rVV10 run on MgZnSi2P4 (I-4) (remark: doubtful: it includes the strain energy of another functional's geometry) finished: heat of formation = -0.4 eV atom⁻¹
r²SCAN run on Mg5Pd (P-62m) finished: heat of formation = -0.2 eV atom⁻¹
GGA-PBEsol run on ordered Cd0.5Zn0.5Te (P-4m2) finished: heat of formation = -0.4 eV atom⁻¹
PET-OMat-S (machine-learned potential) run on Ca2IrInN (P4/mmm) finished: heat of formation = -0.6 eV atom⁻¹
PET-OMat-S+D3(BJ) (machine-learned potential) run on Sr2OsH6 (Fm-3m) finished: heat of formation = -0.6 eV atom⁻¹
HSE run on YPdIn (P-62m) finished: heat of formation = -1.0 eV atom⁻¹
r²SCAN run on LaSc2H3At6 (Cm) (remark: doubtful: it includes the strain energy of another functional's geometry) finished: heat of formation = -1.2 eV atom⁻¹
TM run on Pt2CuZn (Pmmm) finished: heat of formation = -0.4 eV atom⁻¹
SevenNet-l3i5 (machine-learned potential) run on LaCo2B2 (Fddd) finished: heat of formation = -0.5 eV atom⁻¹
r²SCAN run on KLuO2 (P63/mmc) finished: heat of formation = -3.0 eV atom⁻¹
PET-OMAD-S (machine-learned potential) run on Sr3PdAs4 (Immm) finished: heat of formation = -0.9 eV atom⁻¹
HSE run on Cs2SrMgI2Br4 (I4/mmm) (remark: doubtful: it includes the strain energy of another functional's geometry) finished: heat of formation = -1.9 eV atom⁻¹
HSE run on CaSnN2O8 (C2/m) finished: heat of formation = -0.8 eV atom⁻¹
GGA-PBEsol run on CsLiCuAgBr4 (C2) finished: heat of formation = -1.1 eV atom⁻¹
MACE-MPA-0 (machine-learned potential) run on Ni3PdZn8 (Pm-3m) finished: heat of formation = -0.1 eV atom⁻¹
r2SCAN+SOC run on Sc2NbAlC (P4/mmm) finished: heat of formation = -0.6 eV atom⁻¹